First-principles data

According to PBEsol, a (100)-oriented surface of GeNi$_4$Si [No. 31] (5.6 Å film) has an average DOS within approximately ±0.2 eV of the Fermi level of 0.664 states/eV per atom.
According to HSE06, Au substituting for Zn (site 3 of 3) in Ca2PdZn4Si3 [P-4m2] (1 in 12) has an average DOS within approximately ±0.4 eV of the Fermi level of 0.254 states/eV per atom.
According to HSEsol, a neutral Ta vacancy (V$_{\mathrm{Ta}}$) in Pt$_2$S$_3$Se$_3$Ta [No. 156] (36-atom cell) has an average DOS within approximately ±0.4 eV of the Fermi level of 0.189 states/eV per atom.
According to LDA, a neutral P vacancy (site 2 of 4) in Ga6P4AsSb [Pm] (24-atom cell) has a computed HOMO-LUMO energy gap ΔE$_{HL}$ of 0.000 eV.
According to PBEsol, a neutral Co-on-Pd antisite (Co$_{\mathrm{Pd}}$) (next to 10 Co and 2 Pd) in Co$_5$Pd$_3$ [No. 139] (32-atom cell, Pd-rich) has a formation energy of -0.15 eV.
At the r²SCAN level, a neutral vanadium vacancy (Vac$_{\mathrm{V}}$) in N$_3$Sr$_3$V [No. 63] (28-atom cell) shows a total magnetization of the cell of 3 μ_B and a maximum local spin moment of 0.519 μ_B.
At the r²SCAN level, a neutral Si-on-Rh antisite in LaRhSiN [P4/nmm] (32-atom cell, from the pure elements) shows a formation energy of 2.22 eV.
At the HSE06 level, a neutral Ga vacancy (V$_{\mathrm{Ga}}$) (next to 4 Fe and 6 Ga) in Fe$_5$Ga$_7$Zr [No. 5] (26-atom cell) shows an average DOS within approximately ±0.4 eV of the Fermi level of 0.313 states/eV per atom, a near-E$_F$ spin polarization of -20.50 %, a total magnetization of the cell of 26.01 μ_B and a maximum local spin moment of 3.014 μ_B.
According to PET-OMat-S (machine-learned potential), B$_4$Ni [No. 166] has a heat of formation of 0.01 eV per atom.
According to r²SCAN, a (001)-oriented surface of Au$_3$Ga$_2$Y [No. 12] (12.7 Å film) has a surface formation energy of 1.07 J m⁻².
At the r²SCAN level, CuMoNi$_3$Ru$_3$ [No. 25] shows a heat of formation of 0.12 eV per atom.
At the HSE06 level, a (11$\bar{2}$0)-oriented surface of BaIO$_6$Rh [No. 149] (7.9 Å film) shows a computed direct gap E$_g$,dir of 2.343 eV.
At the DD-RSH-CAM level, a Se dopant on a P site (Se$_{\mathrm{P}}$) (site 4 of 7) in Al$_6$BP$_7$ [No. 160] (1 in 21) (remark: doubtful) shows a total magnetization of the cell of 1 μ_B.
At the PET-OMat-S (machine-learned potential) level, GaInRh$_3$S$_2$ [No. 166] shows an elastic modulus C$_{44}$ of 45.71 GPa, a highest phonon frequency at q = 0 for the cell used in the calculation of 437.9 cm-1, a Poisson's ratio (Voigt–Reuss–Hill average) of 0.274, a v$_L$ (polycrystal) of 4.970 km s⁻¹, an isotropic aggregate V$_S$ of 2.773 km s⁻¹ and a Θ$_D$ (elastic) of 355.9 K.
According to mBEEF, Ge$_2$Sn [No. 141] (remark: doubtful: it includes the strain energy of another functional's geometry) has a heat of formation of 0.07 eV per atom.
At the HSE06 level, a (001)-oriented surface of AlLaZn [No. 62] (11.2 Å film) shows a work function Φ of 2.82 eV.